Computed values

LaPdSn (10-10) surface (P-62m, #189), La termination above Pd
functional: r²SCAN
surface energy: 1.12 J/m²

Hf<sub>5</sub>Ge<sub>3</sub> (10-11) surface (P6<sub>3</sub>/mcm, #193), a half layer of Hf termination above Ge
functional: r²SCAN
surface energy: 2.03 J/m²

scheelite-type ScVO<sub>4</sub> (112) surface, O termination above 2 O
functional: r²SCAN
surface energy: 0.91 J/m²

EuPd2P2 (I4/mmm), (101) surface, ending in half a plane of Eu over Pd
functional: r²SCAN
surface energy: 1.11 J/m²

SrHfSb<sub>2</sub> (10-11) surface (R-3m, #166), a half layer of Sr termination above Sb
functional: r²SCAN+rVV10
surface energy: 0.94 J/m²

ZrFeP (001) surface (Pnma, #62), Fe termination above P
functional: r²SCAN
surface energy: 1.96 J/m²

Y<sub>2</sub>Ti<sub>2</sub>O<sub>7</sub> (010) surface (C2/m, #12), Y termination above 2 O
functional: r²SCAN
surface energy: 1.35 J/m²

NpH<sub>2</sub> (111) surface (Fm-3m, #225), H termination above Np
functional: r²SCAN
surface energy: 0.80 J/m²

SmRuSi (001) surface (P4/nmm, #129), Sm termination above Si
functional: r²SCAN
surface energy: 0.63 J/m²

Gd<sub>2</sub>Si<sub>2</sub>O<sub>7</sub> (010) surface (Pnma, #62), Gd termination above 2 O
functional: r²SCAN
surface energy: 1.53 J/m²

MnV<sub>2</sub>O<sub>6</sub> (010) surface (C2/c, #15), 2 O termination above MnV<sub>2</sub>
functional: r²SCAN+U
surface energy: 0.53 J/m²

Ga<sub>7</sub>AlSb<sub>8</sub> (100) surface (F-43m, #216), a half layer of Ga termination above 4 Sb
functional: r²SCAN+rVV10
surface energy: 0.87 J/m²

La<sub>5</sub>Ag<sub>4</sub>Zn (105) surface (P4/mmm, #123), La<sub>5</sub>Ag<sub>4</sub>Zn termination above La<sub>5</sub>Ag<sub>4</sub>Zn
functional: r²SCAN
surface energy: 0.86 J/m²

Co4Al3Si (P4/mmm), (100) surface, ending in half a plane of Co over Al3Si
functional: r²SCAN
surface energy: 2.86 J/m²

RbZn<sub>2</sub>(HPO<sub>4</sub>)(PO<sub>4</sub>) (P-1, #2), (001) surface plane, H termination above O and PO
functional: r²SCAN
surface energy: 0.31 J/m²

BaIn2(P2O7)2 (C2/c), (010) surface, ending in half a plane of O over half a plane of Ba, 2 P, half a plane of O and 2 O
functional: r²SCAN
surface energy: 0.71 J/m²

BaSi<sub>2</sub> (10-11) surface (P6/mmm, #191), Si termination above Ba
functional: r²SCAN
surface energy: 0.41 J/m²

AuCrTe<sub>4</sub> (10-1) surface (P2/m, #10), a half layer of Au termination above Te
functional: r²SCAN+rVV10
surface energy: 0.57 J/m²

Sc4PtZn2Ga (R-3m), (11-20) surface, ending in Sc4PtZn2Ga over Sc4PtZn2Ga
functional: r²SCAN
surface energy: 1.38 J/m²

LaScCu2Si2(10-10) slab (No. 164), terminated by a half layer of LaSc over CuSi
functional: r²SCAN
surface energy: 1.88 J/m²

L12-ordered CuAu<sub>3</sub> (111) surface, CuAu<sub>3</sub> termination above CuAu<sub>3</sub>
functional: r²SCAN
surface energy: 0.99 J/m²

CsTmZnTe<sub>3</sub> (010) surface (Cmcm, #63), a half layer of Cs termination above a half layer of Cs and 2 Te
functional: r²SCAN+rVV10
surface energy: 0.30 J/m²

double perovskite Ca<sub>3</sub>TeO<sub>6</sub> (010) surface, O termination above O and CaO
functional: r²SCAN
surface energy: 1.40 J/m²

Nb<sub>4</sub>FeSi (001) surface (P4/mcc, #124), a half layer of FeSi termination above 4 Nb
functional: r²SCAN
surface energy: 2.51 J/m²

Mn3As2 (C2/m), (20-1) surface, ending in half a plane of Mn over MnAs
functional: r²SCAN
surface energy: 0.79 J/m²

YNiGaGe<sub>2</sub> (131) surface (Cmmm, #65), NiGaGe<sub>2</sub> termination above 2 Y
functional: r²SCAN
surface energy: 1.08 J/m²

MnP-type MoAs (101) surface, As termination above As and Mo
functional: r²SCAN
surface energy: 1.13 J/m²

LuCu<sub>2</sub> (001) surface (Imma, #74), 2 Cu termination above Lu
functional: r²SCAN
surface energy: 1.59 J/m²

MnPt8 (I4/mmm), (301) surface, ending in MnPt8 over MnPt8
functional: r²SCAN
surface energy: 1.72 J/m²

Pb (Fm-3m), (111) surface, ending in Pb over Pb
functional: r²SCAN
surface energy: 0.32 J/m²
lab value: Pb (Fm-3m): mean surface energy = 0.62 J/m² (high temperature, printed temperature unit doubtful)

BaTeO<sub>4</sub> (10-2) surface (P2<sub>1</sub>/c, #14), BaO termination above O
functional: r²SCAN
surface energy: 0.62 J/m²

Ta4Fe4Si7 (I4/mmm), (101) surface, ending in half a plane of Ta2Si2 over 2 Fe
functional: r²SCAN
surface energy: 2.43 J/m²